Relaxed structures from a DFT study of these cases:
- a 2-atom Mn cluster on bare MgO(100)
- a single Mn adatom on bare MgO(100)
- a 3-atom Mn cluster on bare MgO(100)
- a 4-atom Mn cluster on bare MgO(100)
- a 5-atom Mn cluster on bare MgO(100)
- a 6-atom Mn cluster on bare MgO(100)

They can include metastable forms and reference structures, such as a clean host or a free molecule. Learned potentials proposed many of the starting structures, and made any amorphous part.

A slab (Mg48Mn5O48, net moment 5 μB), relaxed in r2SCAN+rVV10 with the first 32 atoms held:
101
Lattice="11.8655 0 0 0 11.8655 0 0 0 22.7" pbc="T T F"
O 1.465 1.476 2
O 4.431 1.476 2
O 7.398 1.476 2
O 10.364 1.476 2
Mg 2.948 2.96 2.04
Mg 5.915 2.96 2.04
Mg 8.881 2.96 2.04
Mg 11.847 2.96 2.04
O 1.465 4.443 2
O 4.431 4.443 2
O 7.398 4.443 2
O 10.364 4.443 2
Mg 2.948 5.926 2.04
Mg 5.915 5.926 2.04
Mg 8.881 5.926 2.04
Mg 11.847 5.926 2.04
O 1.465 7.409 2
O 4.431 7.409 2
O 7.398 7.409 2
O 10.364 7.409 2
Mg 2.948 8.892 2.04
Mg 5.915 8.892 2.04
Mg 8.881 8.892 2.04
Mg 11.847 8.892 2.04
O 1.465 10.376 2
O 4.431 10.376 2
O 7.398 10.376 2
O 10.364 10.376 2
Mg 2.948 11.859 2.04
Mg 5.915 11.859 2.04
Mg 8.881 11.859 2.04
Mg 11.847 11.859 2.04
Mg 1.472 1.47 4.11
Mg 4.427 1.472 4.114
Mg 7.394 1.471 4.119
Mg 10.367 1.471 4.117
O 2.95 2.954 4.108
O 5.92 2.965 4.128
O 8.876 2.974 4.142
O 11.849 2.958 4.114
Mg 1.471 4.44 4.118
Mg 4.426 4.439 4.121
Mg 7.387 4.433 4.121
Mg 10.377 4.43 4.12
O 2.948 5.926 4.11
O 5.929 5.921 4.144
O 11.833 5.931 4.144
Mg 1.47 7.413 4.121
Mg 4.426 7.412 4.118
Mg 7.385 7.422 4.12
Mg 10.374 7.419 4.121
O 2.946 8.898 4.108
O 5.913 8.894 4.114
O 8.886 8.879 4.142
O 11.842 8.887 4.128
Mg 1.469 10.379 4.114
Mg 4.425 10.382 4.11
Mg 7.395 10.381 4.117
Mg 10.368 10.381 4.12
O 2.948 11.859 4.109
O 5.91 11.86 4.108
O 8.881 11.859 4.11
O 11.852 11.857 4.108
O 8.881 5.926 4.157
O 1.476 1.465 6.218
O 4.424 1.469 6.226
O 7.385 1.461 6.21
O 10.377 1.457 6.207
Mg 0.03 2.911 6.197
Mg 5.873 2.918 6.22
Mg 2.949 2.955 6.201
O 1.485 4.43 6.207
O 4.416 4.429 6.211
O 10.398 4.407 6.249
Mg 2.948 5.926 6.206
Mg 8.881 5.926 6.182
O 1.48 7.423 6.211
O 4.411 7.422 6.207
O 7.364 7.445 6.249
Mg 0.023 8.934 6.22
Mg 2.947 8.897 6.202
Mg 5.866 8.941 6.197
O 1.473 10.383 6.226
O 4.42 10.387 6.218
O 7.385 10.395 6.207
O 10.377 10.391 6.21
Mg 2.948 11.859 6.2
Mg 5.91 11.86 6.201
Mg 8.881 11.859 6.206
Mg 11.852 11.858 6.201
Mg 8.882 2.861 6.256
O 7.378 4.418 6.324
Mg 0.081 5.924 6.264
Mg 5.815 5.928 6.264
O 10.384 7.434 6.324
Mg 8.88 8.991 6.256
Mn 7.68 4.729 8.345
Mn 10.082 7.123 8.345
Mn 10.342 4.471 8.381
Mn 7.42 7.381 8.381
Mn 8.881 5.926 10.231

A slab (Mg48Mn5O48, net moment 5 μB), relaxed in r2SCAN+rVV10 with the first 32 atoms held:
101
Lattice="11.8655 0 0 0 11.8655 0 0 0 22.7" pbc="T T F"
O 1.465 1.476 2
O 4.431 1.476 2
O 7.398 1.476 2
O 10.364 1.476 2
Mg 2.948 2.96 2.04
Mg 5.915 2.96 2.04
Mg 8.881 2.96 2.04
Mg 11.847 2.96 2.04
O 1.465 4.443 2
O 4.431 4.443 2
O 7.398 4.443 2
O 10.364 4.443 2
Mg 2.948 5.926 2.04
Mg 5.915 5.926 2.04
Mg 8.881 5.926 2.04
Mg 11.847 5.926 2.04
O 1.465 7.409 2
O 4.431 7.409 2
O 7.398 7.409 2
O 10.364 7.409 2
Mg 2.948 8.892 2.04
Mg 5.915 8.892 2.04
Mg 8.881 8.892 2.04
Mg 11.847 8.892 2.04
O 1.465 10.376 2
O 4.431 10.376 2
O 7.398 10.376 2
O 10.364 10.376 2
Mg 2.948 11.859 2.04
Mg 5.915 11.859 2.04
Mg 8.881 11.859 2.04
Mg 11.847 11.859 2.04
Mg 1.462 1.496 4.115
Mg 4.439 1.485 4.125
Mg 7.391 1.481 4.121
Mg 10.352 1.489 4.113
O 2.948 2.948 4.14
O 5.909 2.956 4.122
O 8.875 2.966 4.105
O 11.846 2.959 4.115
Mg 1.466 4.445 4.121
Mg 4.43 4.443 4.121
Mg 7.398 4.448 4.114
Mg 10.358 4.451 4.11
O 2.951 5.921 4.107
O 5.92 5.924 4.109
O 8.88 5.93 4.11
O 11.842 5.927 4.107
Mg 1.467 7.398 4.115
Mg 4.436 7.4 4.117
Mg 7.402 7.404 4.116
Mg 10.363 7.406 4.122
O 2.953 8.897 4.128
O 5.918 8.892 4.121
O 8.894 8.901 4.131
O 11.839 8.904 4.14
Mg 1.462 10.36 4.116
Mg 4.445 10.364 4.121
Mg 7.399 10.375 4.129
Mg 10.362 10.371 4.112
O 2.95 11.861 4.143
O 5.904 11.858 4.145
O 8.89 11.85 4.126
O 11.845 11.853 4.142
Mg 8.845 0.034 6.21
Mg 11.8 0.058 6.214
O 7.401 1.498 6.213
O 10.336 1.501 6.191
Mg 5.943 2.998 6.212
Mg 8.874 2.975 6.2
Mg 11.803 3.012 6.205
O 1.449 4.457 6.209
O 4.444 4.454 6.212
O 7.403 4.451 6.224
O 10.352 4.455 6.219
Mg 2.952 5.917 6.208
Mg 5.917 5.922 6.204
Mg 8.881 5.923 6.204
Mg 11.846 5.919 6.205
O 1.47 7.375 6.192
O 4.447 7.388 6.209
O 7.404 7.396 6.225
O 10.358 7.402 6.218
Mg 2.957 8.794 6.243
Mg 5.952 8.85 6.214
Mg 8.859 8.862 6.232
O 1.469 10.354 6.205
O 7.42 10.366 6.213
Mg 2.952 11.85 6.175
O 1.432 1.509 6.255
O 4.44 1.488 6.287
Mg 2.942 3.042 6.292
Mg -0.001 8.802 6.251
O 4.454 10.336 6.276
Mg 5.988 11.855 6.296
O 10.351 10.389 6.388
Mn 1.582 10.544 8.279
Mn 4.172 1.242 8.419
Mn 1.522 1.269 8.413
Mn 4.242 10.47 8.429
Mn 10.817 10.484 8.488

A slab (Mg48Mn5O48, net moment 5 μB), relaxed in r2SCAN+rVV10 with the first 32 atoms held:
101
Lattice="11.8655 0 0 0 11.8655 0 0 0 22.7" pbc="T T F"
O 1.465 1.476 2
O 4.431 1.476 2
O 7.398 1.476 2
O 10.364 1.476 2
Mg 2.948 2.96 2.04
Mg 5.915 2.96 2.04
Mg 8.881 2.96 2.04
Mg 11.847 2.96 2.04
O 1.465 4.443 2
O 4.431 4.443 2
O 7.398 4.443 2
O 10.364 4.443 2
Mg 2.948 5.926 2.04
Mg 5.915 5.926 2.04
Mg 8.881 5.926 2.04
Mg 11.847 5.926 2.04
O 1.465 7.409 2
O 4.431 7.409 2
O 7.398 7.409 2
O 10.364 7.409 2
Mg 2.948 8.892 2.04
Mg 5.915 8.892 2.04
Mg 8.881 8.892 2.04
Mg 11.847 8.892 2.04
O 1.465 10.376 2
O 4.431 10.376 2
O 7.398 10.376 2
O 10.364 10.376 2
Mg 2.948 11.859 2.04
Mg 5.915 11.859 2.04
Mg 8.881 11.859 2.04
Mg 11.847 11.859 2.04
Mg 1.453 1.49 4.122
Mg 4.443 1.489 4.12
Mg 7.402 1.483 4.124
Mg 10.361 1.482 4.124
O 2.948 2.941 4.149
O 5.909 2.953 4.131
O 8.88 2.964 4.113
O 11.85 2.956 4.125
Mg 4.435 4.448 4.12
Mg 7.4 4.446 4.119
Mg 10.359 4.448 4.116
Mg 1.459 4.452 4.115
O 2.948 5.928 4.106
O 5.921 5.925 4.108
O 8.88 5.925 4.111
O 11.838 5.929 4.105
Mg 1.461 7.406 4.119
Mg 4.434 7.403 4.119
Mg 7.402 7.402 4.114
Mg 10.359 7.405 4.113
O 2.949 8.906 4.141
O 5.915 8.893 4.119
O 8.881 8.887 4.108
O 11.848 8.896 4.12
Mg 1.452 10.361 4.119
Mg 4.445 10.358 4.117
Mg 7.406 10.37 4.118
Mg 10.36 10.373 4.12
O 5.902 11.86 4.142
O 8.881 11.861 4.113
O 11.862 11.862 4.146
O 2.95 11.861 4.153
O 7.412 1.486 6.222
O 10.352 1.491 6.222
Mg 5.953 3.01 6.244
Mg 8.881 2.966 6.208
Mg 11.809 3.012 6.224
O 1.443 4.475 6.186
O 4.44 4.464 6.198
O 7.406 4.452 6.229
O 10.354 4.453 6.229
Mg 2.945 5.932 6.206
Mg 5.917 5.926 6.206
Mg 8.88 5.927 6.205
Mg 11.841 5.931 6.201
O 1.45 7.397 6.21
O 4.444 7.391 6.207
O 7.407 7.4 6.225
O 10.355 7.402 6.225
Mg 5.957 8.844 6.21
Mg 8.883 8.886 6.203
Mg 11.808 8.854 6.215
O 7.418 10.36 6.213
O 10.347 10.363 6.21
Mg 2.943 11.823 6.166
Mg 6.021 11.846 6.243
Mg 8.886 11.858 6.21
O 1.443 1.501 6.302
O 4.463 1.485 6.305
Mg 2.932 3.083 6.266
Mg 2.948 8.793 6.267
O 4.465 10.345 6.271
O 1.441 10.353 6.275
Mg 11.753 11.854 6.263
Mn 1.761 1.29 8.349
Mn 4.203 1.253 8.276
Mn 4.257 10.538 8.374
Mn 1.651 10.554 8.419
Mn 3.342 3.355 9.438

A slab (Mg48Mn5O48, net moment 15 μB), relaxed in r2SCAN+rVV10 with the first 32 atoms held:
101
Lattice="11.8655 0 0 0 11.8655 0 0 0 22.7" pbc="T T F"
O 1.465 1.476 2
O 4.431 1.476 2
O 7.398 1.476 2
O 10.364 1.476 2
Mg 2.948 2.96 2.04
Mg 5.915 2.96 2.04
Mg 8.881 2.96 2.04
Mg 11.847 2.96 2.04
O 1.465 4.443 2
O 4.431 4.443 2
O 7.398 4.443 2
O 10.364 4.443 2
Mg 2.948 5.926 2.04
Mg 5.915 5.926 2.04
Mg 8.881 5.926 2.04
Mg 11.847 5.926 2.04
O 1.465 7.409 2
O 4.431 7.409 2
O 7.398 7.409 2
O 10.364 7.409 2
Mg 2.948 8.892 2.04
Mg 5.915 8.892 2.04
Mg 8.881 8.892 2.04
Mg 11.847 8.892 2.04
O 1.465 10.376 2
O 4.431 10.376 2
O 7.398 10.376 2
O 10.364 10.376 2
Mg 2.948 11.859 2.04
Mg 5.915 11.859 2.04
Mg 8.881 11.859 2.04
Mg 11.847 11.859 2.04
Mg 1.471 1.47 4.113
Mg 4.426 1.471 4.114
Mg 7.392 1.471 4.118
Mg 10.37 1.469 4.118
O 2.949 2.954 4.107
O 5.918 2.963 4.123
O 8.882 2.976 4.144
O 11.845 2.962 4.123
Mg 1.473 4.437 4.118
Mg 4.426 4.437 4.118
Mg 7.386 4.432 4.121
Mg 10.377 4.43 4.127
O 2.948 5.926 4.107
O 5.931 5.926 4.144
O 11.831 5.925 4.144
Mg 1.471 7.415 4.118
Mg 4.424 7.415 4.118
Mg 7.385 7.422 4.127
Mg 10.375 7.42 4.121
O 2.947 8.898 4.107
O 5.917 8.89 4.123
O 8.88 8.876 4.144
O 11.844 8.889 4.123
Mg 1.47 10.381 4.114
Mg 4.425 10.382 4.113
Mg 7.392 10.383 4.118
Mg 10.37 10.381 4.118
O 2.948 11.859 4.108
O 5.909 11.86 4.107
O 8.881 11.859 4.107
O 11.853 11.858 4.108
O 8.881 5.926 4.174
O 1.477 1.465 6.22
O 4.42 1.465 6.221
O 7.386 1.458 6.206
O 10.377 1.455 6.205
Mg 8.883 2.849 6.247
Mg 0.034 2.907 6.22
Mg 5.865 2.91 6.224
Mg 2.949 2.953 6.205
O 1.486 4.43 6.205
O 4.413 4.431 6.206
Mg 0.093 5.924 6.248
Mg 2.948 5.926 6.204
Mg 5.803 5.928 6.248
Mg 8.881 5.926 6.217
O 1.484 7.42 6.206
O 4.41 7.422 6.205
Mg 0.032 8.942 6.224
Mg 2.947 8.899 6.205
Mg 5.862 8.945 6.22
Mg 8.879 9.003 6.247
O 1.476 10.387 6.221
O 4.42 10.387 6.22
O 7.385 10.397 6.205
O 10.376 10.394 6.206
Mg 2.948 11.859 6.202
Mg 5.908 11.86 6.205
Mg 8.881 11.859 6.204
Mg 11.854 11.858 6.205
O 7.368 4.413 6.293
O 10.399 4.408 6.291
O 7.363 7.444 6.291
O 10.394 7.44 6.293
Mn 7.498 4.543 8.336
Mn 10.267 4.54 8.336
Mn 7.495 7.312 8.336
Mn 10.264 7.309 8.336
Mn 8.881 5.926 10.069

A slab (Mg48Mn5O48, net moment 5 μB), relaxed in PBEsol with the first 32 atoms held:
101
Lattice="11.8655 0 0 0 11.8655 0 0 0 22.7" pbc="T T F"
O 1.465 1.476 2
O 4.431 1.476 2
O 7.398 1.476 2
O 10.364 1.476 2
Mg 2.948 2.96 2.04
Mg 5.915 2.96 2.04
Mg 8.881 2.96 2.04
Mg 11.847 2.96 2.04
O 1.465 4.443 2
O 4.431 4.443 2
O 7.398 4.443 2
O 10.364 4.443 2
Mg 2.948 5.926 2.04
Mg 5.915 5.926 2.04
Mg 8.881 5.926 2.04
Mg 11.847 5.926 2.04
O 1.465 7.409 2
O 4.431 7.409 2
O 7.398 7.409 2
O 10.364 7.409 2
Mg 2.948 8.892 2.04
Mg 5.915 8.892 2.04
Mg 8.881 8.892 2.04
Mg 11.847 8.892 2.04
O 1.465 10.376 2
O 4.431 10.376 2
O 7.398 10.376 2
O 10.364 10.376 2
Mg 2.948 11.859 2.04
Mg 5.915 11.859 2.04
Mg 8.881 11.859 2.04
Mg 11.847 11.859 2.04
Mg 1.442 1.492 4.125
Mg 4.452 1.5 4.116
Mg 7.406 1.48 4.134
Mg 10.361 1.476 4.141
O 5.914 2.96 4.134
O 8.878 2.966 4.123
O 11.85 2.958 4.141
Mg 1.459 4.447 4.142
Mg 4.432 4.449 4.137
Mg 7.404 4.449 4.128
Mg 10.361 4.447 4.132
O 2.948 5.925 4.128
O 5.918 5.926 4.125
O 8.881 5.926 4.126
O 11.842 5.924 4.126
Mg 1.456 7.409 4.145
Mg 4.431 7.403 4.137
Mg 7.405 7.404 4.128
Mg 10.365 7.41 4.136
O 5.912 8.894 4.136
O 8.876 8.885 4.122
O 11.849 8.893 4.142
Mg 1.441 10.356 4.129
Mg 4.449 10.353 4.116
Mg 7.407 10.372 4.135
Mg 10.364 10.371 4.141
O 2.955 11.861 4.136
O 8.875 11.86 4.123
O 2.949 2.943 4.161
O 2.953 8.907 4.16
O -0.001 11.861 4.165
O 5.898 11.858 4.155
Mg 2.988 0.002 6.104
O 10.333 1.495 6.233
Mg 5.957 3.003 6.238
Mg 8.88 2.965 6.229
O 4.445 4.459 6.25
Mg 2.944 5.924 6.236
Mg 5.921 5.926 6.228
Mg 8.882 5.927 6.231
Mg 11.841 5.927 6.234
O 1.451 7.384 6.249
Mg 5.958 8.849 6.237
Mg 8.881 8.887 6.23
O 10.326 10.359 6.218
Mg 8.877 11.857 6.234
O 1.442 1.524 6.317
O 4.48 1.507 6.313
O 7.408 1.488 6.253
Mg 11.799 2.998 6.267
Mg 2.948 3.059 6.303
O 1.451 4.459 6.252
O 7.405 4.451 6.258
O 10.353 4.452 6.261
O 4.447 7.392 6.251
O 7.404 7.4 6.258
O 10.351 7.398 6.262
Mg 2.943 8.781 6.309
Mg 11.796 8.858 6.317
O 1.456 10.333 6.269
O 4.482 10.353 6.328
O 7.407 10.364 6.253
Mg 6.009 11.86 6.28
Mg 11.715 11.854 6.351
Mn 1.753 10.736 8.132
Mn 1.81 1.015 8.181
Mn 4.062 1.197 8.329
Mn 4.001 10.652 8.29
Mn 0.094 11.455 9.495

A slab (Mg48Mn5O48, net moment 5 μB), relaxed in rev-vdW-DF2 with the first 32 atoms held:
101
Lattice="11.8655 0 0 0 11.8655 0 0 0 22.7" pbc="T T F"
O 1.465 1.476 2
O 4.431 1.476 2
O 7.398 1.476 2
O 10.364 1.476 2
Mg 2.948 2.96 2.04
Mg 5.915 2.96 2.04
Mg 8.881 2.96 2.04
Mg 11.847 2.96 2.04
O 1.465 4.443 2
O 4.431 4.443 2
O 7.398 4.443 2
O 10.364 4.443 2
Mg 2.948 5.926 2.04
Mg 5.915 5.926 2.04
Mg 8.881 5.926 2.04
Mg 11.847 5.926 2.04
O 1.465 7.409 2
O 4.431 7.409 2
O 7.398 7.409 2
O 10.364 7.409 2
Mg 2.948 8.892 2.04
Mg 5.915 8.892 2.04
Mg 8.881 8.892 2.04
Mg 11.847 8.892 2.04
O 1.465 10.376 2
O 4.431 10.376 2
O 7.398 10.376 2
O 10.364 10.376 2
Mg 2.948 11.859 2.04
Mg 5.915 11.859 2.04
Mg 8.881 11.859 2.04
Mg 11.847 11.859 2.04
Mg 1.447 1.488 4.143
Mg 4.449 1.495 4.133
Mg 7.404 1.48 4.15
O 8.879 2.966 4.14
Mg 7.403 4.449 4.144
Mg 10.36 4.448 4.147
O 2.948 5.924 4.145
O 5.918 5.926 4.141
O 8.881 5.926 4.143
O 11.843 5.924 4.144
Mg 7.404 7.405 4.144
O 8.877 8.886 4.138
Mg 1.446 10.357 4.148
Mg 4.447 10.357 4.138
Mg 7.406 10.372 4.149
O 8.877 11.861 4.138
Mg 10.358 1.478 4.153
O 2.947 2.943 4.177
O 5.913 2.959 4.15
O 11.851 2.957 4.157
Mg 1.46 4.447 4.155
Mg 4.433 4.449 4.153
Mg 1.456 7.408 4.16
Mg 4.433 7.403 4.151
Mg 10.364 7.41 4.151
O 2.95 8.905 4.174
O 5.913 8.893 4.15
O 11.851 8.894 4.156
Mg 10.363 10.369 4.157
O 0 11.861 4.181
O 2.95 11.862 4.17
O 5.9 11.86 4.168
Mg 2.994 0 6.174
O 10.334 10.363 6.247
O 4.47 1.504 6.345
O 7.407 1.487 6.278
O 10.338 1.495 6.261
Mg 2.95 3.049 6.325
Mg 5.954 2.999 6.273
Mg 8.879 2.966 6.265
Mg 11.8 2.999 6.29
O 1.452 4.453 6.282
O 4.443 4.457 6.278
O 7.404 4.451 6.286
O 10.354 4.452 6.289
Mg 2.946 5.924 6.273
Mg 5.921 5.927 6.266
Mg 8.881 5.928 6.268
Mg 11.841 5.927 6.27
O 1.453 7.388 6.278
O 4.447 7.393 6.276
O 7.405 7.402 6.285
O 10.352 7.399 6.291
Mg 2.956 8.79 6.33
Mg 5.955 8.856 6.273
Mg 8.879 8.889 6.266
Mg 11.796 8.855 6.345
O 1.455 10.335 6.321
O 4.472 10.356 6.339
O 7.408 10.365 6.276
Mg 6.001 11.856 6.308
Mg 8.876 11.857 6.268
O 1.438 1.514 6.362
Mg 11.725 11.864 6.353
Mn 1.713 10.697 8.222
Mn 1.777 1.041 8.292
Mn 4.053 10.618 8.424
Mn 4.129 1.238 8.456
Mn 0.009 11.429 9.587

A slab (Mg48Mn5O48, net moment 13 μB), relaxed in PBEsol with the first 32 atoms held:
101
Lattice="11.8655 0 0 0 11.8655 0 0 0 22.7" pbc="T T F"
O 1.465 1.476 2
O 4.431 1.476 2
O 7.398 1.476 2
O 10.364 1.476 2
Mg 2.948 2.96 2.04
Mg 5.915 2.96 2.04
Mg 8.881 2.96 2.04
Mg 11.847 2.96 2.04
O 1.465 4.443 2
O 4.431 4.443 2
O 7.398 4.443 2
O 10.364 4.443 2
Mg 2.948 5.926 2.04
Mg 5.915 5.926 2.04
Mg 8.881 5.926 2.04
Mg 11.847 5.926 2.04
O 1.465 7.409 2
O 4.431 7.409 2
O 7.398 7.409 2
O 10.364 7.409 2
Mg 2.948 8.892 2.04
Mg 5.915 8.892 2.04
Mg 8.881 8.892 2.04
Mg 11.847 8.892 2.04
O 1.465 10.376 2
O 4.431 10.376 2
O 7.398 10.376 2
O 10.364 10.376 2
Mg 2.948 11.859 2.04
Mg 5.915 11.859 2.04
Mg 8.881 11.859 2.04
Mg 11.847 11.859 2.04
Mg 1.47 1.471 4.126
Mg 4.426 1.471 4.126
Mg 7.394 1.472 4.135
Mg 10.368 1.471 4.135
O 2.948 2.954 4.121
O 5.915 2.96 4.134
O 11.847 2.96 4.134
Mg 1.47 4.439 4.135
Mg 4.427 4.439 4.135
Mg 7.384 4.429 4.133
Mg 10.378 4.429 4.135
O 2.948 5.926 4.122
Mg 1.47 7.413 4.135
Mg 4.426 7.413 4.135
Mg 7.383 7.423 4.135
Mg 10.378 7.423 4.133
O 2.948 8.898 4.121
O 5.915 8.892 4.134
O 11.847 8.892 4.134
Mg 1.47 10.381 4.126
Mg 4.426 10.381 4.126
Mg 7.394 10.381 4.135
Mg 10.368 10.38 4.135
O 2.948 11.859 4.123
O 5.909 11.859 4.122
O 8.881 11.859 4.122
O 11.853 11.859 4.122
O 8.881 2.975 4.161
O 5.93 5.926 4.161
O 8.881 5.926 4.178
O 11.832 5.926 4.161
O 8.881 8.877 4.161
O 7.383 1.454 6.242
O 10.379 1.454 6.242
Mg 0.031 2.91 6.241
Mg 5.865 2.911 6.242
Mg 2.948 2.954 6.226
O 1.488 4.428 6.242
O 4.409 4.428 6.242
Mg 2.948 5.926 6.229
Mg 8.881 5.926 6.209
O 1.487 7.424 6.242
O 4.408 7.424 6.242
Mg 0.031 8.941 6.242
Mg 2.948 8.898 6.227
Mg 5.865 8.942 6.241
O 7.383 10.398 6.242
O 10.378 10.398 6.242
Mg 2.948 11.859 6.225
Mg 5.909 11.859 6.226
Mg 8.881 11.859 6.229
Mg 11.853 11.859 6.226
O 1.477 1.465 6.254
O 4.42 1.465 6.254
Mg 8.881 2.855 6.297
O 7.352 4.396 6.301
O 10.411 4.396 6.301
Mg 0.086 5.926 6.297
Mg 5.81 5.926 6.297
O 7.351 7.456 6.3
O 10.41 7.455 6.301
Mg 8.881 8.997 6.297
O 1.476 10.387 6.254
O 4.42 10.387 6.254
Mn 7.595 4.64 8.273
Mn 10.168 4.639 8.274
Mn 7.594 7.213 8.273
Mn 10.167 7.212 8.273
Mn 8.881 5.926 9.926

A slab (Mg48Mn5O48, net moment 13 μB), relaxed in rev-vdW-DF2 with the first 32 atoms held:
101
Lattice="11.8655 0 0 0 11.8655 0 0 0 22.7" pbc="T T F"
O 1.465 1.476 2
O 4.431 1.476 2
O 7.398 1.476 2
O 10.364 1.476 2
Mg 2.948 2.96 2.04
Mg 5.915 2.96 2.04
Mg 8.881 2.96 2.04
Mg 11.847 2.96 2.04
O 1.465 4.443 2
O 4.431 4.443 2
O 7.398 4.443 2
O 10.364 4.443 2
Mg 2.948 5.926 2.04
Mg 5.915 5.926 2.04
Mg 8.881 5.926 2.04
Mg 11.847 5.926 2.04
O 1.465 7.409 2
O 4.431 7.409 2
O 7.398 7.409 2
O 10.364 7.409 2
Mg 2.948 8.892 2.04
Mg 5.915 8.892 2.04
Mg 8.881 8.892 2.04
Mg 11.847 8.892 2.04
O 1.465 10.376 2
O 4.431 10.376 2
O 7.398 10.376 2
O 10.364 10.376 2
Mg 2.948 11.859 2.04
Mg 5.915 11.859 2.04
Mg 8.881 11.859 2.04
Mg 11.847 11.859 2.04
Mg 1.47 1.471 4.141
Mg 4.426 1.472 4.141
O 2.948 2.954 4.138
O 2.948 5.926 4.139
O 2.948 8.898 4.138
Mg 1.47 10.38 4.142
Mg 4.426 10.381 4.141
O 2.948 11.859 4.14
O 5.909 11.859 4.138
O 8.881 11.859 4.139
O 11.853 11.859 4.138
Mg 7.395 1.472 4.151
Mg 10.367 1.471 4.151
O 5.916 2.961 4.15
O 8.881 2.974 4.176
O 11.847 2.96 4.15
Mg 1.47 4.439 4.151
Mg 4.427 4.439 4.151
Mg 7.385 4.43 4.151
Mg 10.377 4.43 4.152
O 5.93 5.926 4.176
O 8.881 5.926 4.201
O 11.832 5.926 4.176
Mg 1.47 7.413 4.151
Mg 4.426 7.412 4.151
Mg 7.385 7.422 4.152
Mg 10.377 7.422 4.151
O 5.915 8.892 4.15
O 8.881 8.877 4.176
O 11.846 8.891 4.15
Mg 7.394 10.381 4.151
Mg 10.367 10.38 4.151
O 1.476 1.466 6.283
O 4.421 1.466 6.283
O 7.385 1.457 6.27
O 10.377 1.457 6.27
Mg 0.029 2.912 6.273
Mg 5.868 2.913 6.274
Mg 8.881 2.861 6.327
Mg 2.948 2.955 6.264
O 1.485 4.43 6.27
O 4.412 4.43 6.27
O 7.357 4.402 6.341
O 10.405 4.401 6.34
Mg 0.08 5.926 6.327
Mg 2.948 5.926 6.265
Mg 5.816 5.926 6.327
Mg 8.881 5.926 6.253
O 1.484 7.422 6.27
O 4.412 7.422 6.27
O 7.356 7.451 6.34
O 10.405 7.45 6.341
Mg 0.028 8.939 6.274
Mg 2.948 8.897 6.264
Mg 5.867 8.94 6.273
Mg 8.881 8.991 6.327
O 1.475 10.386 6.283
O 4.421 10.386 6.283
O 7.385 10.395 6.27
O 10.377 10.395 6.27
Mg 2.948 11.859 6.263
Mg 5.91 11.859 6.264
Mg 8.881 11.859 6.266
Mg 11.852 11.859 6.264
Mn 7.579 4.624 8.359
Mn 10.183 4.623 8.359
Mn 7.578 7.229 8.359
Mn 10.183 7.228 8.359
Mn 8.881 5.926 10.051

A slab (Mg48Mn6O48, net moment 10 μB), relaxed in r2SCAN+rVV10 with the first 32 atoms held:
102
Lattice="11.8655 0 0 0 11.8655 0 0 0 22.7" pbc="T T F"
O 1.465 1.476 2
O 4.431 1.476 2
O 7.398 1.476 2
O 10.364 1.476 2
Mg 2.948 2.96 2.04
Mg 5.915 2.96 2.04
Mg 8.881 2.96 2.04
Mg 11.847 2.96 2.04
O 1.465 4.443 2
O 4.431 4.443 2
O 7.398 4.443 2
O 10.364 4.443 2
Mg 2.948 5.926 2.04
Mg 5.915 5.926 2.04
Mg 8.881 5.926 2.04
Mg 11.847 5.926 2.04
O 1.465 7.409 2
O 4.431 7.409 2
O 7.398 7.409 2
O 10.364 7.409 2
Mg 2.948 8.892 2.04
Mg 5.915 8.892 2.04
Mg 8.881 8.892 2.04
Mg 11.847 8.892 2.04
O 1.465 10.376 2
O 4.431 10.376 2
O 7.398 10.376 2
O 10.364 10.376 2
Mg 2.948 11.859 2.04
Mg 5.915 11.859 2.04
Mg 8.881 11.859 2.04
Mg 11.847 11.859 2.04
O 2.96 0.005 4.13
O 5.905 0.004 4.126
Mg 1.454 1.465 4.113
Mg 4.437 1.475 4.115
Mg 7.406 1.471 4.112
Mg 10.357 1.468 4.106
O 2.955 2.958 4.144
O 5.901 2.955 4.143
O 8.881 2.957 4.103
O 11.847 2.958 4.11
Mg 1.444 4.439 4.113
Mg 4.442 4.44 4.119
Mg 7.407 4.443 4.116
Mg 10.359 4.443 4.118
O 2.944 5.929 4.139
O 5.907 5.926 4.136
O 8.881 5.927 4.109
O 11.857 5.927 4.137
Mg 1.453 7.422 4.12
Mg 4.443 7.422 4.121
Mg 7.406 7.412 4.119
Mg 10.362 7.409 4.12
O 2.951 8.883 4.146
O 5.915 8.895 4.119
O 8.882 8.896 4.107
O 11.851 8.889 4.12
Mg 1.464 10.373 4.124
Mg 4.432 10.379 4.129
Mg 7.406 10.379 4.113
Mg 10.362 10.375 4.111
O 8.884 11.852 4.101
O 11.844 11.854 4.105
O 1.441 1.454 6.192
O 7.425 1.453 6.177
O 10.357 1.461 6.213
Mg 2.878 2.907 6.223
Mg 6.013 2.948 6.248
Mg 8.892 2.945 6.2
Mg 11.791 2.916 6.194
O 1.415 4.406 6.242
O 7.431 4.441 6.208
O 10.345 4.425 6.205
O 4.425 4.452 6.217
Mg 8.891 5.931 6.21
Mg 2.925 5.95 6.164
O 7.417 7.425 6.21
O 10.35 7.422 6.207
Mg 5.958 8.932 6.207
Mg 8.886 8.894 6.202
Mg 11.812 8.922 6.214
O 1.448 10.386 6.212
O 4.447 10.402 6.217
O 7.414 10.379 6.221
O 10.359 10.38 6.22
Mg 2.916 11.834 6.226
Mg 5.954 11.841 6.222
Mg 8.889 11.855 6.194
Mg 11.836 11.853 6.198
Mg 6.007 5.937 6.26
Mg 11.76 5.921 6.282
O 1.449 7.425 6.272
O 4.476 7.439 6.277
Mg 2.954 8.97 6.296
O 4.432 1.47 6.398
Mn 4.151 4.624 8.22
Mn 1.621 4.518 8.393
Mn 1.697 7.147 8.434
Mn 4.321 7.191 8.415
Mn 4.471 2.09 8.481
Mn 6.409 4.051 9.059
